Simulation summary

DFT-r2SCAN run on YSiS₃ (P2₁/c) finished: mean Y Bader volume = 15.1 Å3, mean Si Bader volume = 7.9 Å3, mean S Bader volume = 28.0 Å3
DFT-r2SCAN run on GaRhNiCa₂ (Imm2) finished: free-carrier plasma frequency = 4.65 eV, Fermi-surface rms average of v_F = 5.77 ×10⁵ m/s, ρ_0 × λ = 13.9 ×10⁻¹⁶ Ω m², plasma frequency along the direction where it is lowest = 3.60 eV, largest principal plasma frequency = 5.90 eV, ρλ along the most favorable axis = 9.39 ×10⁻¹⁶ Ω m²